Calculated properties

ωB97M-V/SMD//B3LYP-D4 predicts that aqueous-phase HF attack cleaving the Ge–N linkage of the Ge(OH)3-NHGe(OH)3 cluster representing an oxidized germanium nitride surface (3 further explicit waters, etchant at 1 mol/L, associative path) (remark: this method missed its lab check) has a gas-phase electronic contribution to the activation free energy at 25 °C of -66.1 kJ/mol, a ΔΔG‡_solv (continuum model, 25 °C) of 21.8 kJ/mol, a zero-point component ΔE_ZPE of the Gibbs activation energy at 25 °C of 10.6 kJ/mol, a thermal correction to ΔH‡ at 25 °C (ZPE not included) of -4.8 kJ/mol and an entropic contribution (−TΔS‡) to the Gibbs free energy of activation at 25 °C of 63.7 kJ/mol. HSE06 on r2SCAN geometries predicts that W diffusion via vacancies in TaN (P-6m2) (on Ta's site, paired with a vacancy of Ta) (remark: not checked against measurements; a hybrid on so coarse a k-mesh is unreliable in a metal; activation energies built on it missed their lab check) has an energy barrier for migration parallel to [001] of 4.01 eV. r2SCAN-D4/SMD//B3LYP-D4 predicts that aqueous-phase rupture of the Si–O linkage by HF in zirconium silicate modeled as the cluster Si(OH)3-OZr(OH)3 (3 further explicit waters, etchant at 1 mol/L, associative path) (remark: this method missed its lab check; includes the metal's uptake of water; the metal may hold too few waters; forms with a further bridge, which can be much lower, were left out) has a Gibbs free energy of the reactant complex relative to the separated reactants at 25 °C of -55.7 kJ/mol, a relative Gibbs energy of TS1 (Si-F bond forming and H transfer, 25 °C, separated reactants taken as zero) of 10.0 kJ/mol, a ΔG(separated reactants → intermediate adduct) at 25 °C of -30.8 kJ/mol, a relative free energy of TS2 at 25 °C (Si-O cleavage, separated reactants taken as zero) of -9.9 kJ/mol and a ΔG_PC relative to isolated reactants (T = 25 °C) of -34.6 kJ/mol. DFT-r2SCAN gives an O atom (bonded to 3 In and 1 Ga at 1.82 to 2.28 Å) in non-crystalline In-Ga oxide of metal composition In:Ga = 3:1 (defect-free, quenched sample 2) (remark: such values missed their lab check; a learned potential made the glass) a ¹⁷O C_Q of 2.75 MHz and an EFG tensor asymmetry of 0.17. DFT-r2SCAN predicts that an In atom (bonded to 5 O at 2.06 to 2.23 Å) in low-density amorphous InGaZnO4 (4.75 g/cm³) (defect-free, quenched sample 1) (remark: such values missed their lab check, which had only other elements; a learned potential made the glass) has a ¹¹⁵In NMR quadrupolar coupling parameter C_Q of 427 MHz and an EFG tensor asymmetry of 0.02. BEEF-vdW on rescaled rev-vdW-DF2 geometries gives an interstitial sulfur impurity just beneath the (111) face of rhodium (1.8 S atoms/nm², most stable site up to 2.15 Å deep) (remark: the same calculation in rev-vdW-DF2 missed its lab check on pure metals; a host atom moved far off its site) a ΔE_abs of S vs. gas-phase H2S − H2 (negative = exothermic) of 0.09 eV and a ΔE relative to on-surface S of 2.23 eV. LAK ΔSCF on r2SCAN geometries gives an In atom (with a share of the trapped electrons; neighbours O at 2.10, 2.10, 2.11 and 2.11 Å; nearest metal Zn at 2.95 Å; 2.48 Å from the defect) at an O vacancy (charge 0; the missing O was bonded to 2 In and 2 Zn; nearest metals In at 1.7 Å, Zn at 2.3 Å, In at 2.5 Å, Zn at 2.6 Å and Zn at 3.1 Å) in non-crystalline In-Zn oxide of metal composition In:Zn = 1:3 (remark: not checked against measurements; a learned potential made the glass; it may ionize in a larger cell; includes a lasting rearrangement of the glass) an In 3d XPS binding energy shift vs. the mean over In atoms in the defect-free film of 0.07 eV. HSE06 (relaxed in HSE06) gives one Cl atom replacing one O atom in amorphous Ga-Zn oxide (Ga:Zn atomic ratio 1:1) (at an O site originally bonded to Ga at 1.79 Å, Zn at 1.90 Å, Zn at 1.95 Å, Fermi level at the conduction band minimum, against ½Cl2 and ½O2) (remark: a learned potential made the glass; not checked against measurements; one site in one model) a charged-state formation energy (q = +1) of 2.36 eV. (RPA+rSE)@PBEsol//r2SCAN+rVV10 gives the reaction OH(surface) + HF(g) → F(surface) + H2O(g) on amorphous HfO2 with 6.7 OH per nm², after replacing 5.0 OH per nm² by F (1.20 nm² cell) (remark: not checked against measurements; a rebuilt layer, which a real surface needn't reach; one patch of a glass that a learned potential made; rSE may overbind here) a mean ΔE_rxn from zero up to this coverage of -0.46 eV. ωB97M-V//ωB97X-D3(BJ) predicts that gaseous AlCl2(NEt2) (name: dichloro(diethylamido)aluminium) has a vertical ionization potential of 8.64 eV. ωB97M-V//ωB97X-D3(BJ) gives the gas-phase dissociative electron attachment e⁻ + CF3OO → CF3⁻ + O2 (parent molecule: trifluoromethylperoxyl radical) (remark: not checked against measurements) a thermochemical threshold at 0 K of -0.11 eV. optB88-vdW//rev-vdW-DF2 gives an adlayer of CH3C on W(110) (1.14 nm² cell) a mean energy of formation per adsorbate from CH4(g) and H2(g) at 10.5 per nm² of 1.23 eV. r2SCAN + Boltzmann transport gives Cu2As (P4/nmm) (remark: this method missed its lab check) a phonon-limited electrical resistivity along a at 373 K of 15.8 μΩ cm, a c-axis phonon-limited resistivity at 373 K of 21.4 μΩ cm and a directionally averaged electron-phonon resistivity at 373 K of 17.3 μΩ cm. PBEsol + Boltzmann transport with a constant relaxation time predicts that tetragonal BaNi2As2 (r2SCAN structure) (remark: the same calculation in r2SCAN missed its lab check on Hall coefficients for a constant mean free path; a component's sign depends on the scattering that is assumed; so anisotropic that a polycrystal's value can lie far from the mean) has a normal Hall coefficient at 295 K (low field along a, negative for n-type conduction) of -0.763 ×10⁻¹⁰ m³/C, an ordinary Hall coefficient R_0 in the low-field limit (T = 295 K, H ∥ c, negative for electrons) of -0.193 ×10⁻¹⁰ m³/C and an orientation-averaged normal Hall coefficient at 295 K (low field, negative for n-type conduction) of -0.573 ×10⁻¹⁰ m³/C. r2SCAN-D4//ωB97X-D3(BJ) predicts that the gas-phase dissociation AlMe2(NMe3) → AlMe(NMe3) + CH3 (remark: not checked against measurements) has an energy required to break the bond at T = 0 K of 2.42 eV. DFT-r2SCAN gives the jump of one solute Rh atom into a neighboring Cu vacancy in Cu (Fm-3m) (2.53 Å jump with fractional vector 0, 0.5, 0.5) (remark: not checked against measurements) a forward hop barrier of 1.11 eV. r2SCAN+rVV10 predicts that the reaction N-H* + Hf(NMe2)4 → N-Hf(NMe2)3* + HNMe2 (Hf(NMe2)4 = tetrakis(dimethylamido)hafnium) at a full inhibitor layer of hexafluoroacetylacetone (enol) (bound by Hhfac + NH2* → C5HO2F6* + NH3; 1.7 per nm²), less one molecule per cell, on a-Si3N4 slab terminated by NH2 (4.3 nm⁻²) and NH (4.3 nm⁻²) (1.16 nm² cell) (remark: one patch of a glass that a learned potential made; the slab has a lower form) has a QTAIM charge of the reacting H atom at the transition state of 0.48 e and a QTAIM charge of the reacting Hf atom at the transition state of 2.44 e. DFT-HSE06 predicts that H_i near the amorphous SiO2/amorphous InGaZnO4 interface, model 2 (0.2 Å into the amorphous InGaZnO4 from interface 1, bonded to 1 O at charge +1, bonded to 1 In + 1 Zn at charge -1) (remark: one site in one model) has an integrated spin density in charge state +1 of 0.00 Bohr magnetons, a minimum bond length at the H atom (H–O bond), charge state +1 of 0.977 Å and an IAO charge of the H atom, charge state +1 of 0.41 e. r2SCAN molecular dynamics gives the recoil ejection of Cl from the surface of (100)-oriented Si (2×1 reconstruction, starting termination of one H per dimer atom, subsequent HCl uptake of 2.5 nm⁻²) (kick along the outward normal to the Cl atom, which has 1 Cl-Si bond to the surface and is outermost, 1.18 nm² cell at 0 K, one trajectory after a recoil of 4.792 eV) a kinetic energy of the chlorine atom's motion normal to the surface at 10.2 fs into the trajectory of 4.23 eV, a kinetic energy of the chlorine atom's motion normal to the surface at 22.09 fs into the trajectory of 3.03 eV, a kinetic energy of the chlorine atom's motion normal to the surface at 35.26 fs into the trajectory of 1.82 eV, a kinetic energy of the chlorine atom's motion normal to the surface at 57.26 fs into the trajectory of 0.46 eV, a kinetic energy of the chlorine atom's motion normal to the surface at 118.86 fs into the trajectory of 0.17 eV and a kinetic energy of the chlorine atom's motion normal to the surface at 190.52 fs into the trajectory of 0.40 eV. r2SCAN+rVV10 predicts that the reaction SiMe3(NMe2) → SiMe3* + NMe2* (dissociative adsorption) on pristine InP(110) surface (1.47 nm² cell) has a d_Si-P (new bond, final state) of 2.27 Å and a d_N-In (new bond, final state) of 2.08 Å. r2SCAN+rVV10//rev-vdW-DF2 predicts that the reaction Mo(C6H6)* + O* → Mo* + cyclo[CH(O)CHCHCHCHCH]* on Mo(111) (remark: the same calculation in rev-vdW-DF2 missed its lab check; the saddle is only one stage's, and another may be higher; DFT didn't follow the whole path) has an activation barrier from reactants adsorbed at infinite separation of 1.87 eV. DFT-PBEsol gives Zr_Al in beta-NiAl (remark: not checked against measurements) a change in defect formation energy at -1.5% volumetric strain under hydrostatic deformation of 162 meV, a change in defect formation energy at +1.5% volumetric strain under hydrostatic deformation of -155 meV, a formation energy relative to the unstrained crystal at -2% biaxial strain in the (001) plane of 170 meV, a formation energy relative to the unstrained crystal at +2% biaxial strain in the (001) plane of -117 meV, a formation energy relative to the unstrained crystal at -1% strain under [100] uniaxial stress of 25 meV and a formation energy relative to the unstrained crystal at +1% strain under [100] uniaxial stress of -20 meV. r2SCAN+rVV10//rev-vdW-DF2 gives cyclo[C(CH2CH3)(SiCl3)CHCHCHCH] adsorbed on Si-terminated IrSi(011) (axes b < a < c) (remark: the same calculation in rev-vdW-DF2 missed its lab check) an adsorption energy E_ads (negative = bound) of -2.22 eV and a formation energy referenced to gas-phase CH4, SiH4, HCl and H2 of 3.25 eV. ωB97M-V//ωB97X-D3(BJ) predicts that the gas-phase dissociation ScCl2(NHMe) → ScCl2 + NHMe (remark: not checked against measurements; unsure, as CCSD(T) disagrees) has an energy required to break the bond at T = 0 K of 4.04 eV. DFT-r2SCAN gives an In atom (neighbours O at 2.11, 2.15, 2.16 and 2.17 Å; nearest metal Zn at 3.00 Å; 1.97 Å from the defect) with the most spin in its sphere at an O vacancy (charge +1; the missing O was bonded to 2 In and 2 Zn; nearest metals In at 2.0 Å, Zn at 2.3 Å, Zn at 2.5 Å, In at 2.7 Å and Zn at 3.2 Å) in amorphous In-Zn oxide (In:Zn = 1:2) (remark: a learned potential made the glass; it may ionize in a larger cell; this form is never the stable one in HSE06) a spin-up minus spin-down s-electron count in the atomic PAW sphere of 0.062 electrons, a p-electron spin moment of the atom within its PAW sphere of 0.057 electrons and a d-projected spin population within the atomic PAW sphere of 0.013 electrons. ωB97M-V/SMD//B3LYP-D4 gives the aqueous cleavage of the Si-O bond of Si(OH)2F-OSiH3 (a cluster model of SiO2) by H2PO4⁻ (3 further explicit waters, etchant at 1 mol/L, associative path) (remark: this method missed its lab check) a Gibbs free energy of the reactant complex relative to the separated reactants at 25 °C of 3.3 kJ/mol, a ΔG of TS1 for Si-O bond formation at 25 °C with respect to the separate reactants of 14.6 kJ/mol, a ΔG for forming the first intermediate, an adduct, from the separate reactants at 25 °C of 5.7 kJ/mol, a free energy of intermediate 2 (an adduct) with respect to the isolated reactants at 25 °C of 42.6 kJ/mol, a free energy of the third transition state (Si-O bond breaking) with respect to the isolated reactants at 25 °C of 44.4 kJ/mol and a ΔG_PC relative to isolated reactants (T = 25 °C) of 14.0 kJ/mol. ωB97X-D3(BJ) predicts that gaseous Sb(CF3)3⁻ (doublet, anion of: tris(trifluoromethyl)antimony) has a net atomic charge of antimony in the Hirshfeld scheme of 0.05 e, a least positive Hirshfeld charge on one trifluoromethyl ligand of -0.38 e, a most positive Hirshfeld charge on one trifluoromethyl ligand of -0.28 e, a Sb Hirshfeld spin population of 0.64, a lowest Hirshfeld spin population on one trifluoromethyl ligand of 0.04 and a highest Hirshfeld spin population on one trifluoromethyl ligand of 0.16. B3LYP-D4/C-PCM predicts that the third transition state in the aqueous cleavage of the Si-Si bond of SiH(SiH3)(OH)-SiH3 (a cluster model of silicon) by HF2⁻ (3 further explicit waters, etchant at 1 mol/L, associative path; at this point: 2 H transfers) has a silicon–silicon separation along the bond to the leaving group of 3.986 Å and an imaginary frequency magnitude of 374 cm-1. r2SCAN ΔSCF predicts that Ge_Hf in HfZrO4 (Pc) (polar orthorhombic phase, Hf and Zr in alternate (001) planes, charge -2, atom: O with 1 Ge at 1.96 Å, 1 Hf at 2.08 Å and 1 Zr at 2.11 Å, 2.0 Å from the defect) (remark: such values missed their lab check) has an O 1s core-level shift relative to the same site in the perfect crystal of -0.45 eV, an O 1s core-level binding energy shift relative to the average over O sites in the perfect crystal of -0.67 eV, an initial-state term of ΔE_B(O 1s) (defective minus perfect crystal, same site) of -0.28 eV and a core-hole screening component of the oxygen 1s XPS chemical shift vs. the same crystallographic site in the defect-free crystal of -0.17 eV. PBE0-D3(BJ) gives gaseous SnCl2(NMe3) a central-atom-to-ligand Sn-Cl distance of 2.417 Å, a central-atom-to-ligand Sn-N distance of 2.400 Å, an IAO charge on the central Sn of 0.68 e and a QTAIM charge on the central Sn of 1.19 e. B3LYP-D4/C-PCM predicts that the third intermediate in the aqueous cleavage of the Ge-Sn bond of Ge(OH)3-SnH3 (a cluster model of GeSn) by HF2⁻ (3 further explicit waters, etchant at 1 mol/L, associative path; at this point: with the bond broken and a new group on the center) has an internuclear distance of the scissile Ge–Sn bond to the leaving group of 5.193 Å. r2SCAN+rVV10 gives one H2O molecule in fluorosilicate glass (SiOF) with 7% F (modelled as Si36F8O68) (at one cell's lowest site, centred 2.54 Å from the nearest atom of the undisturbed glass, closest contact H to F 2.00 Å) (remark: not checked against measurements; the glass is a bond-switching model) an insertion energy (from the gas phase, negative when bound) of -0.56 eV and a ΔZPE of dissolution of 0.09 eV.